Computed values

Crystal, Symmetry, Theory, Result
rhombohedral InRbI₄, R3c, r2SCAN+rVV10 shifted to the HSE06 gap, n_o(589 nm) 2.05; n_c(589 nm) 2.03
HfZr2Pt, Imm2, r2SCAN, average Bader charge of Hf 0.49 e; average Bader charge of Zr 0.90 e; average Bader charge of Pt -2.28 e
tetragonal GaIn₄Mg₃Ba₂, P4̄m2, r2SCAN, D(E_F) 0.37 per eV per atom
cubic FeCrNb₂, Fm3̄m, r2SCAN, number of 4d electrons per niobium atom in filled states 4.3; Nb 4d-band center vs. E_F (occupied states) -2.49 eV; number of 3d electrons per chromium atom in filled states 5.2; Cr 3d-band center vs. E_F (occupied states) -1.54 eV; number of 3d electrons per iron atom in filled states 6.8; Fe 3d-band center vs. E_F (occupied states) -2.07 eV
tetragonal Y₄CSb₂, I4/mmm, r2SCAN+rVV10, distance between the nearest yttrium and carbon atoms 2.38 angstrom; distance between the nearest yttrium and antimony atoms 3.12 angstrom
LaAg3(CN)6·3H2O, P63/mcm, r2SCAN+rVV10, hull distance 321 meV/atom; atomization energy per atom 4.82 eV per atom; volumetric mass density 3.25 g cm⁻³
rhombohedral AlPd₆La₂, R3̄m, r2SCAN, bulk modulus B_0 116 GPa
orthorhombic CoFe₄, Fmmm, r2SCAN, hyperbolic window width 0.00 eV; average interband dielectric loss factor ε″ over the 800–2500 nm band 25
monoclinic Al₂Y₄O₉, P2₁/c, r2SCAN, bulk modulus B_0 143 GPa
tetragonal InMg₂Ba, P4/nmm, r2SCAN, "ε″ (interband, 3 eV) 8.0; ε″ (interband, 5 eV) 2.4"
rhombohedral Fe₃NaCl₁₂, R3c, r2SCAN+U+rVV10, V/N 28.8 Å^3/atom
monoclinic ThRb₃Br₇, Cm, r2SCAN+rVV10, EFG V_zz (Th) -7.37 ×10²¹ V/m²; asymmetry parameter of the electric field gradient at Th 0.40; Th quadrupolar coupling constant C_Q (absolute value) 554 MHz; highest-frequency Th NQR line 161 MHz
VCu5Zn4, P4/mmm, r2SCAN, average Bader charge of V 0.85 e; average Bader charge of Cu -0.30 e; average Bader charge of Zn 0.16 e
tetragonal Pt₁₅Mn₄Ta, P4/mmm, r2SCAN, EFG V_zz (Ta) -2.62 ×10²¹ V/m²; asymmetry parameter of the electric field gradient at Ta 0.00; Ta quadrupolar coupling constant C_Q (absolute value) 201 MHz; highest-frequency Ta NQR line 43.1 MHz
monoclinic Mo₂Mn₂NaO₁₀H₃, C2/m, r2SCAN+U, distance between the nearest oxygen and hydrogen atoms 0.98 angstrom; distance between the nearest molybdenum and oxygen atoms 1.74 angstrom; distance between the nearest manganese and oxygen atoms 2.16 angstrom; distance between the nearest sodium and oxygen atoms 2.49 angstrom
orthorhombic Zn₃RuCa, Cmcm, r2SCAN, "ε″ (interband, 3 eV) 13; ε″ (interband, 5 eV) 5.1"
Co12Zn2P7, P-6, r2SCAN, average Bader charge of Co 0.16 e; average Bader charge of Zn 0.72 e; average Bader charge of P -0.47 e
Pu3O5N, C2/c, r2SCAN, DOS(E_F) (with SOC) 0.24 per eV per atom
orthorhombic O₂RuF₅, Immm, r2SCAN+rVV10, O–O nearest-neighbor distance 1.19 angstrom; distance between the nearest ruthenium and fluorine atoms 1.84 angstrom
monoclinic CoLi₂Br₄, P2/m, HSE06, calculated bandgap energy 3.74 eV
triclinic SeF, P1, HSE06, calculated bandgap energy 2.03 eV
hexagonal In₃PtPd₂La₃, P6̄2m, r2SCAN, ε′(633 nm) 0.43; imaginary part of the dielectric constant at a wavelength of 633 nm 17
cubic W₄ZrSc, F4̄3m, r2SCAN, V/N 18.4 Å^3/atom
orthorhombic Ga₃In₈Sr₃, Immm, r2SCAN, V/N 26.6 Å^3/atom
tetragonal Ga₂Au₂La, I4/mmm, r2SCAN, DOS(E_F) (with SOC) 0.41 per eV per atom
NbW5, Cmmm, r2SCAN, unscreened plasma frequency 6.75 eV; r.m.s. Fermi speed 8.79 ×10⁵ m/s; electrical resistivity times electron MFP 10.2 ×10⁻¹⁶ Ω m²; minimum unscreened plasma frequency 6.68 eV; largest intraband plasma frequency 6.86 eV; resistivity–mean free path product along the best axis 10.0 ×10⁻¹⁶ Ω m²
trigonal In₂CrV₃C₂, P3m1, r2SCAN, "volume dependence of the magnetic moment, ∂ln m/∂ln V 3.50; bulk modulus of elasticity 138 GPa"
C10H10Br4, P21/c, r2SCAN+rVV10, distance between the nearest carbon and hydrogen atoms 1.08 angstrom; C–C nearest-neighbor distance 1.39 angstrom; distance between the nearest carbon and bromine atoms 1.99 angstrom
tetragonal BiYO₂I₂, P4mm, HSE06, calculated E_g (direct) 3.12 eV; calculated band gap with SOC 2.11 eV; calculated smallest same-k valence-to-conduction gap with SOC 2.32 eV
tetragonal Cu₂AgSbS₄, I4̄2m, HSE06 + spin-orbit coupling, electron effective mass m* 0.16 m0
monoclinic C₁₆H₁₇NO₄, P2₁, r2SCAN+rVV10, number of 2p electrons per nitrogen atom in filled states 3.9; mean energy of the filled nitrogen 2p states measured from the valence band edge -7.08 eV
orthorhombic AuCu₃Ba₄, Pmm2, r2SCAN, "L* 78; a* coordinate in CIELAB color space 0.00; CIELAB b* (+ yellow, − blue) 12; C* 12"